Relaxed structures from a DFT study of O on As's site at the antiphase boundary on (110) in GaAs (F-43m); after sliding sideways from the ideal structure

They can include metastable forms, forms that only their symmetry keeps from distorting, and reference structures, such as a clean host or a free molecule. Many lattices were held, and may come from another functional. Learned potentials proposed many of the starting structures, and made any amorphous part.

A periodic cell with the fault and a point defect at one site (107 As, 108 Ga and 1 O atoms, charge +1), relaxed in r2SCAN:
216
Lattice="0 11.3437 0 -12.0318 0 0 0 0 36.1827" pbc="T T T"
Ga -10.028 2.992 0.964
Ga -6.017 2.998 0.96
Ga -2.007 2.993 0.964
As -8.023 4.413 0.962
As -4.012 4.413 0.962
Ga -10.059 8.626 1.003
Ga -1.975 8.626 1.003
Ga -6.017 8.701 0.992
As -8.06 10.086 1.008
As -3.975 10.086 1.008
As -0.001 10.079 0.972
As -0.001 4.396 1.063
Ga -8.045 0.202 2.99
Ga -3.99 0.203 2.99
Ga -0.001 0.161 2.955
As -10.082 1.643 3.02
As -6.017 1.589 2.984
As -1.952 1.643 3.02
Ga -8.014 5.834 2.955
Ga -4.021 5.834 2.955
As -10.066 7.175 3.046
As -1.969 7.175 3.046
As -6.017 7.26 2.986
Ga -0.002 5.664 3.19
O 0 4.432 4.903
Ga -6.017 3.002 4.984
Ga -10.228 3.177 4.97
Ga -1.806 3.177 4.97
As -8.077 4.441 4.953
As -3.957 4.441 4.953
Ga -10.03 8.694 4.974
Ga -6.017 8.708 4.972
Ga -2.004 8.694 4.974
As -8.032 10.112 4.958
As -4.002 10.111 4.958
As -0.001 10.107 4.957
Ga -0.002 5.519 6.794
As -10.089 1.583 6.908
As -1.945 1.583 6.907
As -10.05 7.115 6.871
As -1.985 7.116 6.871
As -6.017 7.19 6.928
Ga -8.061 0.099 7.016
Ga -3.974 0.099 7.015
As -6.017 1.507 6.951
Ga -8.014 5.726 7.042
Ga -4.02 5.726 7.042
Ga -0.001 0.055 7.05
Ga -8.015 4.232 8.936
Ga -4.019 4.232 8.936
Ga -0.001 4.15 8.856
Ga -8.07 9.902 8.904
Ga -3.965 9.902 8.903
Ga -0.001 9.879 8.925
As -10.015 2.759 9.044
As -6.017 2.767 9.049
As -2.019 2.759 9.043
As -10.056 8.39 8.987
As -1.979 8.39 8.987
As -6.017 8.486 9.002
As -0.001 5.504 10.934
Ga -10.029 1.226 11.016
Ga -6.017 1.225 11
Ga -2.005 1.226 11.015
As -8.013 5.518 11.024
As -4.021 5.518 11.024
Ga -10.028 6.912 10.991
Ga -6.017 6.95 10.993
Ga -2.007 6.912 10.991
As -8.03 11.157 11.018
As -4.004 11.157 11.017
As -0.001 11.159 11.024
As -10.026 2.685 12.993
As -6.017 2.669 12.997
As -2.008 2.685 12.993
Ga -8.014 4.1 13.028
Ga -4.019 4.1 13.028
Ga -0.001 4.1 12.975
As -10.031 8.344 12.995
As -2.003 8.344 12.995
As -6.017 8.356 13.008
Ga -8.027 9.763 13.034
Ga -4.007 9.763 13.034
Ga -0.001 9.763 13.038
Ga -10.029 1.264 15.019
Ga -6.016 1.256 15.022
Ga -2.004 1.264 15.019
As -8.021 5.509 15.029
As -4.012 5.509 15.029
As -0.001 5.505 14.994
Ga -10.028 6.924 15.015
Ga -6.016 6.927 15.024
Ga -2.005 6.924 15.015
As -8.026 11.186 15.026
As -4.007 11.186 15.026
As 0 11.187 15.028
As -10.027 2.675 17.031
As -6.016 2.672 17.033
As -2.005 2.675 17.031
Ga -8.02 4.092 17.036
Ga -4.012 4.092 17.036
Ga 0 4.093 17.015
As -10.028 8.343 17.026
As -6.016 8.348 17.031
As -2.004 8.343 17.026
Ga -8.024 9.764 17.032
Ga -4.008 9.764 17.032
Ga 0 9.765 17.033
Ga -10.027 1.255 19.049
Ga -6.016 1.253 19.05
Ga -2.004 1.255 19.049
As -8.021 5.51 19.035
As -4.011 5.51 19.035
As 0 5.508 19.023
Ga -10.027 6.927 19.046
Ga -6.016 6.929 19.049
Ga -2.004 6.927 19.046
As -8.022 11.18 19.034
As -4.009 11.18 19.034
As 0 11.18 19.034
Ga -8.02 4.091 21.038
Ga -4.011 4.091 21.038
Ga 0 4.092 21.033
Ga -8.022 9.763 21.038
Ga -4.009 9.763 21.038
Ga 0 9.762 21.039
As -10.026 2.674 21.063
As -6.016 2.672 21.064
As -2.005 2.674 21.063
As -10.027 8.344 21.063
As -6.016 8.346 21.064
As -2.004 8.344 21.063
As -8.02 5.493 23.044
As -4.01 5.493 23.044
As 0 5.492 23.044
As -8.022 11.165 23.044
As -4.009 11.165 23.044
As 0.001 11.165 23.044
Ga -10.027 1.234 23.068
Ga -6.015 1.232 23.069
Ga -2.004 1.234 23.068
Ga -10.026 6.904 23.069
Ga -6.015 6.905 23.069
Ga -2.005 6.904 23.069
As -10.026 2.754 25.041
As -6.015 2.753 25.041
As -2.005 2.754 25.041
As -10.026 8.424 25.042
As -6.015 8.427 25.04
As -2.004 8.424 25.042
Ga -8.02 4.21 25.145
Ga -4.011 4.21 25.145
Ga 0.001 4.21 25.149
Ga -8.022 9.882 25.145
Ga -4.009 9.882 25.145
Ga 0.001 9.881 25.144
Ga -8.022 0.038 27.041
Ga -4.009 0.038 27.041
Ga 0.001 0.038 27.039
Ga -8.019 5.711 27.039
Ga -4.011 5.712 27.039
Ga 0 5.71 27.05
As -10.027 1.496 27.148
As -6.015 1.493 27.147
As -2.004 1.496 27.147
As -10.026 7.166 27.149
As -6.015 7.169 27.147
As -2.005 7.166 27.149
Ga -10.027 3.017 29.117
Ga -6.016 3.014 29.115
Ga -2.005 3.017 29.117
As -8.02 4.427 29.142
As -4.011 4.427 29.142
Ga -10.027 8.685 29.12
Ga -6.016 8.69 29.116
Ga -2.004 8.685 29.12
As -8.023 10.099 29.146
As -4.008 10.099 29.146
As 0 10.099 29.143
As 0 4.428 29.159
Ga -8.024 0.159 31.149
Ga -4.008 0.159 31.149
Ga 0 0.161 31.143
As -10.028 1.58 31.126
As -6.016 1.573 31.123
As -2.005 1.58 31.126
Ga -8.019 5.826 31.146
Ga -4.014 5.826 31.146
As -10.026 7.242 31.129
As -6.016 7.247 31.122
As -2.006 7.242 31.128
Ga 0 5.826 31.174
Ga -10.027 2.998 33.139
Ga -6.017 2.981 33.14
Ga -2.007 2.998 33.139
Ga -10.029 8.664 33.136
Ga -6.017 8.667 33.132
Ga -2.004 8.664 33.136
As -0.001 10.081 33.145
As -8.016 4.411 33.154
As -4.017 4.411 33.154
As -0.001 4.415 33.199
As -8.025 10.08 33.153
As -4.009 10.08 33.153
Ga -0.001 0.15 35.141
As -10.029 1.57 35.15
Ga -8.014 5.835 35.147
Ga -4.02 5.835 35.147
Ga -8.034 0.139 35.159
Ga -4 0.139 35.16
As -6.017 1.551 35.159
As -2.005 1.57 35.15
Ga -0.001 5.839 35.213
As -10.026 7.245 35.162
As -2.008 7.245 35.161
As -6.017 7.271 35.163

A periodic cell with the fault and a point defect at one site (107 As, 108 Ga and 1 O atoms, charge +1), relaxed in r2SCAN:
216
Lattice="0 11.3437 0 -12.0318 0 0 0 0 36.1827" pbc="T T T"
Ga -6.008 2.999 0.966
Ga -2.016 2.999 0.966
As -11.995 4.341 1.015
As -8.059 4.342 1.014
As -4.012 4.426 0.961
Ga -10.028 8.669 0.969
Ga -6.047 8.71 1.005
Ga -1.981 8.709 1.004
As -4.013 10.09 0.952
As -11.979 10.154 0.989
As -8.079 10.158 0.992
Ga -10.026 2.834 1.185
Ga -4.015 0.147 2.942
Ga -11.841 0.316 2.944
Ga -8.229 0.328 2.944
O -10.023 1.601 2.948
As -6.072 1.59 2.974
As -1.957 1.59 2.975
Ga -12.03 5.825 2.954
Ga -8.026 5.826 2.954
Ga -4.013 5.848 2.952
As -10.029 7.248 2.978
As -6.032 7.257 2.982
As -1.994 7.256 2.982
Ga -10.025 2.838 4.743
As -11.989 4.346 4.892
As -8.065 4.348 4.893
As -4.012 4.441 4.946
Ga -6.045 8.748 4.932
Ga -1.983 8.746 4.933
As -4.013 10.121 4.948
As -11.972 10.182 4.915
As -8.087 10.186 4.911
Ga -6.009 3.021 4.969
Ga -2.015 3.021 4.97
Ga -10.028 8.696 4.969
As -10.028 1.44 6.862
As -6.015 1.505 6.935
As -2.01 1.505 6.935
As -10.028 7.168 6.92
As -6.053 7.188 6.885
As -1.972 7.186 6.886
Ga -12.005 5.678 7.011
Ga -8.05 5.679 7.012
Ga -4.013 5.762 7.018
Ga -8.01 0.033 7.054
Ga -4.012 0.05 7.056
Ga -0.014 0.034 7.055
Ga -8.018 4.21 8.924
Ga -4.012 4.248 8.924
Ga -0.006 4.209 8.924
Ga -8.018 9.87 8.94
Ga -4.012 9.865 8.923
Ga -0.006 9.87 8.94
As -10.027 2.757 8.957
As -6.007 2.77 9.031
As -2.017 2.77 9.031
As -10.027 8.42 9.03
As -6.024 8.408 9.018
As -1.999 8.408 9.018
Ga -10.027 1.237 10.969
Ga -6.008 1.238 11.003
Ga -2.015 1.239 11.003
As -12.028 5.49 11.021
As -8.026 5.49 11.021
As -4.011 5.499 11.034
Ga -10.027 6.905 11.009
Ga -6.021 6.901 11.005
Ga -2.002 6.901 11.005
As -8.02 11.174 11.019
As -4.011 11.157 11.019
As -0.003 11.174 11.019
As -10.027 2.67 12.981
As -6.015 2.672 13.005
As -2.007 2.672 13.005
Ga -8.022 4.087 13.031
Ga -4.011 4.089 13.039
Ga 0.001 4.087 13.031
As -6.02 8.348 12.999
As -2.002 8.348 12.999
As -10.027 8.35 13.002
Ga -8.023 9.77 13.033
Ga -4.011 9.763 13.034
Ga 0.001 9.77 13.033
Ga -10.026 1.254 15.012
Ga -6.015 1.254 15.026
Ga -2.006 1.254 15.026
As -8.022 5.508 15.028
As -4.011 5.512 15.032
As 0.001 5.508 15.028
Ga -10.026 6.928 15.023
Ga -6.018 6.928 15.021
Ga -2.003 6.928 15.021
As -8.021 11.182 15.032
As -4.011 11.179 15.033
As 0 11.182 15.032
As -10.026 2.672 17.027
As -6.015 2.674 17.036
As -2.006 2.674 17.036
Ga -8.021 4.091 17.036
Ga -4.01 4.093 17.038
Ga 0.001 4.091 17.036
As -10.026 8.343 17.035
As -6.017 8.344 17.034
As -2.004 8.344 17.034
Ga -8.022 9.763 17.038
Ga -4.01 9.761 17.038
Ga 0.001 9.763 17.038
Ga -10.026 1.255 19.048
As -8.021 5.508 19.038
As -4.01 5.511 19.039
As 0.001 5.508 19.038
As -8.021 11.182 19.038
As -4.01 11.18 19.038
As 0 11.182 19.038
Ga -6.015 1.255 19.052
Ga -2.005 1.255 19.052
Ga -10.026 6.926 19.052
Ga -6.016 6.927 19.052
Ga -2.004 6.927 19.052
Ga -8.02 4.091 21.041
Ga -4.01 4.093 21.041
Ga 0.001 4.092 21.041
Ga -12.03 9.765 21.041
Ga -8.021 9.765 21.041
Ga -4.01 9.764 21.041
As -10.026 2.674 21.067
As -6.015 2.674 21.068
As -2.005 2.674 21.068
As -10.026 8.346 21.067
As -6.016 8.347 21.067
As -2.004 8.347 21.067
As -12.03 5.494 23.048
As -8.021 5.494 23.048
As -4.009 5.497 23.047
As -8.02 11.168 23.048
As -4.009 11.166 23.048
As 0.001 11.168 23.048
Ga -10.025 1.235 23.074
Ga -6.014 1.235 23.071
Ga -2.005 1.235 23.071
Ga -10.025 6.906 23.071
Ga -6.016 6.906 23.071
Ga -2.003 6.907 23.071
As -6.014 2.757 25.044
As -2.005 2.757 25.043
As -10.025 8.427 25.044
As -6.016 8.427 25.045
As -2.003 8.427 25.045
As -10.025 2.756 25.053
Ga -8.02 4.212 25.149
Ga -4.01 4.214 25.146
Ga 0.001 4.212 25.149
Ga -12.03 9.884 25.146
Ga -8.021 9.884 25.146
Ga -4.009 9.882 25.147
Ga -8.02 0.042 27.04
Ga -4.01 0.04 27.04
Ga 0.001 0.042 27.04
Ga -12.03 5.712 27.044
Ga -8.021 5.712 27.044
Ga -4.01 5.715 27.041
As -6.014 1.497 27.148
As -2.005 1.497 27.148
As -10.026 1.496 27.161
As -10.026 7.17 27.151
As -6.017 7.17 27.153
As -2.003 7.17 27.153
Ga -10.026 3.013 29.142
Ga -6.012 3.014 29.117
Ga -2.008 3.015 29.117
As -8.02 4.423 29.148
As -4.01 4.429 29.144
As 0 4.423 29.148
Ga -10.026 8.694 29.115
Ga -6.018 8.692 29.121
Ga -2.002 8.692 29.121
As -12.03 10.107 29.146
As -8.021 10.107 29.146
As -4.01 10.099 29.144
Ga -8.02 0.164 31.15
Ga -0.001 0.164 31.15
As -6.009 1.577 31.128
As -2.012 1.578 31.128
Ga -12.029 5.829 31.146
Ga -8.024 5.829 31.146
Ga -4.011 5.833 31.144
As -10.026 7.247 31.118
As -6.019 7.246 31.126
As -2.002 7.246 31.126
Ga -4.01 0.146 31.152
As -10.026 1.58 31.169
Ga -6.007 3.002 33.135
Ga -2.015 3.003 33.135
Ga -6.028 8.649 33.147
Ga -1.994 8.649 33.147
Ga -10.027 8.66 33.128
As -8.023 10.079 33.146
As 0.001 10.079 33.146
Ga -10.027 3.007 33.193
As -8.019 4.411 33.157
As -4.011 4.439 33.163
As -0.003 4.411 33.157
As -4.011 10.06 33.156
Ga -8.021 0.158 35.131
Ga -4.012 0.16 35.129
Ga -0.003 0.159 35.13
As -6.016 1.579 35.144
As -2.008 1.579 35.143
As -10.028 1.561 35.234
Ga -12.001 5.79 35.172
Ga -8.054 5.791 35.172
Ga -4.012 5.868 35.165
As -10.028 7.245 35.154
As -6.057 7.253 35.191
As -1.967 7.252 35.19

A periodic cell with the fault and a point defect at one site (107 As, 108 Ga and 1 O atoms, charge +1), relaxed in r2SCAN:
216
Lattice="0 11.3437 0 -12.0318 0 0 0 0 36.1827" pbc="T T T"
O -12.03 4.439 0.946
Ga -6.018 2.98 0.962
Ga -1.824 3.145 0.959
Ga -10.218 3.151 0.959
As -8.073 4.427 0.951
As -3.963 4.427 0.951
Ga -10.028 8.665 0.964
Ga -6.017 8.683 0.963
Ga -2.006 8.665 0.964
As -8.033 10.093 0.95
As -4.001 10.093 0.95
As -0.001 10.083 0.95
Ga 0 5.658 2.713
Ga -8.049 0.208 2.906
Ga -3.986 0.207 2.906
Ga -0.001 0.161 2.94
As -1.95 1.649 2.936
As -10.084 1.65 2.934
Ga -8.015 5.837 2.945
Ga -4.018 5.838 2.946
As -10.067 7.177 2.913
As -1.966 7.177 2.913
As -6.017 1.588 2.975
As -6.017 7.262 2.969
As 0 4.403 4.846
As -8.021 4.433 4.944
As -4.012 4.433 4.944
Ga -10.059 8.652 4.937
Ga -6.016 8.738 4.942
Ga -1.974 8.652 4.937
As -8.064 10.111 4.896
As -3.968 10.111 4.897
As 0 10.099 4.934
Ga -10.022 3.015 4.979
Ga -6.016 3.024 4.98
Ga -2.011 3.015 4.979
As -10.026 1.491 6.932
As -6.016 1.48 6.92
As -2.006 1.491 6.932
As -10.023 7.165 6.92
As -6.016 7.205 6.914
As -2.009 7.165 6.92
Ga -8.03 0.023 7.024
Ga -4.002 0.024 7.024
Ga 0 0.036 7.045
Ga -8.007 5.725 7.039
Ga -4.025 5.725 7.039
Ga 0 5.716 6.966
Ga -8.01 4.216 8.929
Ga -4.021 4.216 8.929
Ga 0 4.205 8.884
Ga -8.022 9.881 8.929
Ga -4.009 9.881 8.929
Ga 0 9.882 8.937
As -6.016 2.743 9.026
As -10.022 2.762 9.025
As -2.009 2.762 9.025
As -10.028 8.425 9.027
As -6.016 8.431 9.036
As -2.003 8.425 9.027
Ga -10.026 1.24 11.007
Ga -6.015 1.232 11.008
Ga -2.005 1.241 11.007
As -8.019 5.493 11.029
As -4.012 5.493 11.029
As 0 5.492 10.992
Ga -10.026 6.903 11.002
Ga -6.015 6.906 11.01
Ga -2.005 6.903 11.002
As -8.024 11.169 11.023
As -4.007 11.169 11.023
As 0 11.172 11.028
As -10.026 2.677 13.006
As -6.015 2.672 13.007
As -2.004 2.677 13.006
Ga -8.019 4.092 13.039
Ga -4.011 4.092 13.039
Ga 0.001 4.094 13.017
As -10.027 8.344 13.002
As -6.015 8.349 13.006
As -2.003 8.344 13.002
Ga -8.023 9.764 13.033
Ga -4.007 9.764 13.033
Ga 0.001 9.764 13.035
Ga -10.027 1.255 15.026
Ga -6.015 1.253 15.026
Ga -2.003 1.255 15.026
As -8.02 5.51 15.036
As -4.01 5.51 15.036
As 0.001 5.508 15.024
Ga -10.026 6.927 15.024
Ga -6.015 6.929 15.026
Ga -2.004 6.927 15.024
As -8.022 11.18 15.034
As -4.008 11.18 15.034
As 0.001 11.18 15.036
As -10.026 2.673 17.038
As -6.015 2.671 17.039
As -2.004 2.673 17.038
Ga -8.02 4.091 17.04
Ga -4.01 4.091 17.04
Ga 0.001 4.091 17.035
As -10.026 8.343 17.038
As -6.015 8.345 17.039
As -2.004 8.343 17.038
Ga -8.021 9.763 17.04
Ga -4.008 9.763 17.04
Ga 0.001 9.762 17.041
As -8.02 5.509 19.042
As -4.01 5.509 19.042
As 0.001 5.507 19.042
As -8.021 11.181 19.042
As -4.009 11.181 19.042
As 0.001 11.181 19.042
Ga -10.026 1.256 19.055
Ga -6.015 1.254 19.055
Ga -2.004 1.256 19.055
Ga -10.026 6.925 19.055
Ga -6.015 6.927 19.055
Ga -2.004 6.925 19.055
Ga -8.02 4.092 21.044
Ga -4.01 4.092 21.044
Ga 0.001 4.093 21.049
Ga -8.021 9.764 21.044
Ga -4.009 9.764 21.044
Ga 0.001 9.763 21.043
As -10.026 2.675 21.072
As -6.015 2.673 21.072
As -2.004 2.675 21.072
As -10.026 8.345 21.072
As -6.015 8.347 21.071
As -2.004 8.345 21.072
Ga -10.026 1.234 23.074
Ga -6.015 1.233 23.074
Ga -2.004 1.234 23.074
As -8.02 5.497 23.051
As -4.011 5.497 23.051
As 0.001 5.495 23.063
Ga -10.026 6.907 23.076
Ga -6.015 6.909 23.074
Ga -2.004 6.907 23.076
As -8.022 11.166 23.052
As -4.009 11.166 23.052
As 0.001 11.166 23.051
As -10.026 2.758 25.048
As -6.015 2.755 25.047
As -2.005 2.758 25.048
As -6.015 8.431 25.049
Ga -8.02 4.212 25.148
Ga -4.011 4.212 25.148
As -10.027 8.426 25.053
As -2.004 8.426 25.053
Ga 0 4.21 25.165
Ga -8.023 9.884 25.153
Ga -4.008 9.884 25.153
Ga 0 9.884 25.15
Ga -8.024 0.044 27.046
Ga -4.007 0.044 27.046
Ga 0 0.047 27.041
Ga -8.018 5.71 27.043
Ga -4.014 5.711 27.043
Ga 0 5.707 27.074
As -10.027 1.504 27.155
As -6.016 1.496 27.153
As -2.004 1.504 27.155
As -10.026 7.164 27.158
As -6.016 7.17 27.152
As -2.006 7.164 27.158
Ga -10.025 3.024 29.124
Ga -6.016 3.007 29.124
Ga -2.008 3.024 29.124
Ga -10.03 8.688 29.121
Ga -6.016 8.692 29.118
Ga -2.003 8.688 29.121
As -8.025 10.098 29.149
As -4.008 10.098 29.149
As 0 10.1 29.141
As -8.015 4.431 29.151
As -4.018 4.432 29.151
As 0 4.432 29.196
Ga -0.001 0.153 31.142
As -10.028 1.572 31.121
As -6.017 1.554 31.13
As -2.005 1.572 31.121
Ga -8.013 5.84 31.149
Ga -4.02 5.84 31.149
As -10.025 7.247 31.134
As -2.007 7.247 31.134
As -6.017 7.276 31.139
Ga -8.033 0.142 31.159
Ga -4 0.142 31.159
Ga -0.001 5.843 31.213
Ga -10.027 2.996 33.119
Ga -6.017 3 33.117
Ga -2.007 2.997 33.119
As -8.021 4.415 33.143
As -4.012 4.415 33.143
As -0.001 4.398 33.243
Ga -10.059 8.628 33.162
Ga -1.974 8.628 33.162
Ga -6.017 8.706 33.155
As -8.061 10.09 33.188
As -3.972 10.089 33.188
As -0.001 10.081 33.153
Ga -0.001 0.161 35.14
As -6.017 1.588 35.135
Ga -8.014 5.835 35.138
Ga -4.019 5.835 35.137
As -6.017 7.261 35.144
Ga -8.047 0.204 35.173
Ga -3.988 0.203 35.172
As -10.083 1.648 35.171
As -1.951 1.647 35.17
As -10.065 7.177 35.2
As -1.968 7.177 35.2
Ga 0 5.663 35.374

A periodic cell with the fault and a point defect at one site (107 As, 108 Ga and 1 O atoms, charge +1), relaxed in r2SCAN:
216
Lattice="0 11.3437 0 -12.0318 0 0 0 0 36.1827" pbc="T T T"
Ga -10.025 2.998 0.969
Ga -6.014 2.998 0.965
Ga -2.004 2.998 0.965
As -12.03 4.415 0.954
As -8.02 4.415 0.954
As -4.009 4.417 0.954
Ga -10.025 8.67 0.965
Ga -6.015 8.67 0.965
Ga -2.003 8.67 0.965
As -12.03 10.088 0.955
As -8.02 10.088 0.955
As -4.009 10.086 0.954
Ga -12.03 0.16 2.956
Ga -8.021 0.16 2.956
Ga -4.01 0.159 2.955
As -10.026 1.578 2.991
As -6.014 1.577 2.983
As -2.005 1.577 2.983
Ga -12.03 5.832 2.954
Ga -8.021 5.832 2.954
Ga -4.01 5.834 2.954
As -10.026 7.251 2.983
As -6.016 7.251 2.984
As -2.003 7.251 2.984
Ga -10.026 3.017 4.996
Ga -6.014 3.018 4.982
Ga -2.007 3.018 4.982
As -8.021 4.427 4.961
As -4.011 4.431 4.961
As 0 4.427 4.961
Ga -10.026 8.69 4.984
Ga -6.018 8.69 4.986
Ga -2.003 8.69 4.986
As -12.03 10.103 4.967
As -8.023 10.103 4.967
As -4.011 10.099 4.963
As -10.028 1.502 6.987
As -6.015 1.499 6.959
As -2.009 1.499 6.959
As -10.028 7.164 6.957
As -6.02 7.167 6.961
As -2.004 7.167 6.961
Ga -8.022 0.046 7.064
Ga -4.012 0.041 7.058
Ga -0.002 0.046 7.064
Ga -8.022 5.707 7.058
Ga -4.012 5.713 7.059
Ga -0.001 5.707 7.058
Ga -8.021 4.206 8.955
Ga -4.013 4.221 8.957
Ga -0.004 4.206 8.955
Ga -8.025 9.884 8.953
Ga -4.012 9.881 8.95
Ga 0 9.884 8.952
As -10.028 2.759 9.103
As -6.012 2.751 9.068
As -2.013 2.752 9.068
As -10.028 8.427 9.058
As -6.02 8.43 9.064
As -2.005 8.429 9.064
Ga -6.009 1.224 11.029
Ga -2.017 1.224 11.029
Ga -10.029 6.912 11.023
Ga -6.029 6.923 11.04
Ga -1.997 6.923 11.04
Ga -10.029 1.228 11.09
As -8.025 5.5 11.052
As -4.013 5.518 11.061
As -0.001 5.5 11.051
As -4.013 11.136 11.068
As -8.023 11.169 11.062
As -0.003 11.169 11.061
As -6.017 2.671 13.025
As -2.009 2.671 13.025
Ga -8.022 4.091 13.04
Ga -4.013 4.088 13.038
Ga -0.004 4.092 13.041
As -10.029 8.351 13.037
As -10.03 2.69 13.126
As -6.059 8.342 13.072
As -1.968 8.34 13.073
Ga -4.013 9.724 13.076
Ga -12.002 9.804 13.08
Ga -8.057 9.806 13.081
Ga -6.011 1.253 15.034
Ga -2.018 1.253 15.035
As -4.012 5.5 15.043
Ga -10.031 6.926 15.037
As -11.977 5.435 15.083
As -8.079 5.441 15.078
Ga -6.042 6.884 15.071
Ga -1.98 6.881 15.072
As -4.014 11.17 15.051
As -12 11.253 15.105
As -8.062 11.256 15.107
Ga -10.033 1.418 15.265
O -10.043 2.655 17.041
As -6.066 2.661 17.042
As -1.955 2.661 17.042
Ga -11.831 3.928 17.041
Ga -8.205 3.947 17.042
Ga -4.01 4.109 17.042
As -10.029 8.346 17.042
As -6.029 8.338 17.042
As -1.997 8.336 17.042
Ga -4.013 9.749 17.042
Ga -8.024 9.766 17.042
Ga -0.003 9.765 17.042
Ga -10.033 1.42 18.816
Ga -2.017 1.254 19.049
As -11.976 5.435 19
As -8.078 5.441 19.005
As -4.011 5.5 19.041
Ga -10.03 6.926 19.048
Ga -6.041 6.884 19.013
Ga -1.979 6.881 19.012
As -4.013 11.171 19.033
As -11.999 11.254 18.978
As -8.062 11.257 18.977
Ga -6.01 1.253 19.051
As -10.028 2.691 20.956
Ga -8.021 4.091 21.044
Ga -4.011 4.089 21.046
Ga -0.002 4.093 21.043
As -6.058 8.343 21.011
As -1.966 8.341 21.01
As -10.028 8.351 21.047
Ga -4.011 9.724 21.008
Ga -12 9.806 21.003
Ga -8.056 9.807 21.002
As -6.015 2.673 21.059
As -2.007 2.672 21.059
Ga -10.027 1.23 22.994
As -12.031 5.501 23.032
As -8.023 5.501 23.032
As -4.011 5.52 23.022
Ga -6.027 6.924 23.044
Ga -1.995 6.924 23.044
As -4.011 11.137 23.015
As -8.021 11.171 23.022
As -0.001 11.171 23.022
Ga -6.007 1.225 23.056
Ga -2.015 1.226 23.055
Ga -10.027 6.914 23.062
As -10.026 2.761 24.981
As -6.009 2.753 25.016
As -2.011 2.753 25.016
As -10.026 8.429 25.026
As -6.018 8.431 25.019
As -2.002 8.431 25.019
Ga -8.018 4.207 25.13
Ga -4.01 4.223 25.126
Ga -0.002 4.207 25.13
Ga -12.029 9.886 25.131
Ga -8.023 9.886 25.131
Ga -4.01 9.883 25.133
Ga -8.019 0.048 27.02
Ga -4.009 0.043 27.026
Ga 0 0.048 27.02
Ga -12.03 5.709 27.026
Ga -8.02 5.709 27.026
Ga -4.009 5.715 27.025
As -10.025 1.503 27.097
As -6.012 1.501 27.125
As -2.007 1.501 27.125
As -10.025 7.165 27.127
As -6.017 7.168 27.123
As -2.001 7.168 27.123
Ga -10.024 3.019 29.089
Ga -6.012 3.019 29.102
Ga -2.005 3.02 29.102
As -12.03 4.429 29.123
As -8.019 4.429 29.123
As -4.009 4.432 29.123
Ga -10.025 8.691 29.1
Ga -6.016 8.691 29.098
Ga -2.001 8.691 29.098
As -12.029 10.105 29.117
As -8.021 10.105 29.117
As -4.009 10.1 29.121
Ga -12.029 0.162 31.128
Ga -8.019 0.162 31.128
Ga -4.008 0.16 31.13
As -10.024 1.579 31.093
As -6.013 1.578 31.101
As -2.004 1.578 31.101
Ga -12.029 5.834 31.131
Ga -8.02 5.834 31.131
Ga -4.008 5.835 31.13
As -10.024 7.252 31.101
As -6.015 7.252 31.1
As -2.002 7.252 31.1
Ga -10.024 2.998 33.116
Ga -6.013 2.998 33.12
Ga -2.004 2.998 33.12
As -12.029 4.416 33.13
As -8.019 4.416 33.13
As -4.008 4.417 33.13
Ga -10.024 8.671 33.12
Ga -6.014 8.67 33.12
Ga -2.002 8.671 33.12
As -12.029 10.089 33.13
As -8.019 10.089 33.13
As -4.008 10.087 33.131
Ga -12.03 0.163 35.134
Ga -8.019 0.163 35.134
Ga -4.009 0.162 35.134
As -10.024 1.582 35.133
As -6.014 1.581 35.134
As -2.004 1.581 35.134
Ga -12.029 5.833 35.134
Ga -8.02 5.833 35.134
Ga -4.009 5.834 35.134
As -10.024 7.252 35.134
As -6.015 7.252 35.134
As -2.003 7.253 35.133
